a substrate-free ZrO2 film with a thickness of 4 cation layers, cut parallel to the (010) plane of the polar Pca21 crystal (polar c axis, coverage of 2 H2O per 27 Å² on each face) was studied in HSE06 on r2SCAN+rVV10 geometries (remark: not checked against measurements; the bare film is only metastable; it may have no barrier to the lower form; sensitive to the arrangement of H; only metastable), where its shift in bulk-based ionization potential from the bare-slab value (averaged over both surfaces) equals -0.39 eV.